Simulation summary

Crystal	Symmetry	Case	Theory	Result
NbS₂Se₂Ta	-	two-dimensional (2D) nanosheet	PBEsol	unit-cell parameter a 3.378 angstrom; length of lattice vector b 5.843 angstrom; mean nearest-neighbour (NN) spacing 2.497 angstrom; thickness t measured between outermost atomic centres 3.399 angstrom; distance from tantalum to the closest atom in its first coordination shell 2.450 angstrom; longest Ta bond length in the first coordination shell 2.584 angstrom
AlGa₂N₄Y	No. 82	+1.6% [001] uniaxial strain	r²SCAN	unit-cell parameter a 4.663 angstrom; lattice parameter c 9.318 angstrom; mass per unit volume 5.104 g/cm^3; mean nearest-neighbour (NN) spacing 1.971 angstrom; distance from nitrogen to the closest atom in its first coordination shell 1.917 angstrom; longest N bond length in the first coordination shell 2.217 angstrom
B₂NP	No. 8	+0.75% equibiaxial strain in (001)	PBEsol	unit-cell parameter a 10.80 angstrom; length of lattice vector b 2.895 angstrom; lattice parameter c 6.941 angstrom; mass per unit volume 3.181 g/cm^3; mean nearest-neighbour (NN) spacing 1.694 angstrom; distance from boron to the closest atom in its first coordination shell 1.543 angstrom
ZrWSn2S4	P-6m2	+2.25% biaxial strain in the (0001) plane	rev-vdW-DF2	unit-cell parameter a 3.419 angstrom; lattice parameter c 18.06 angstrom; mass per unit volume 5.820 g/cm^3; mean nearest-neighbour (NN) spacing 2.542 angstrom; distance from zirconium to the closest atom in its first coordination shell 2.565 angstrom; longest Zr bond length in the first coordination shell 2.565 angstrom